Calculated properties

AgInGeO4(1 0 0) [I-4, tetragonal], 5.4 Å film | r2SCAN | CBM depth below vacuum 5.66 eV
PtOF2, Cl replacing F (2-fold site) in a sheet, 1 in 16 | r2SCAN (remark: doubtful: the cell isn't fully relaxed) | CBM depth below vacuum 7.79 eV
SrIrO4(0 0 1) [C2/c, monoclinic], 10.2 Å film | MGGAC | CBM depth below vacuum 5.46 eV
o-HfO2(1 1 0) [Pca21, orthorhombic], 10.9 Å film | r2SCAN | CBM depth below vacuum 1.51 eV [experiment: HfO2 (phase not stated): electron affinity 2.5 eV]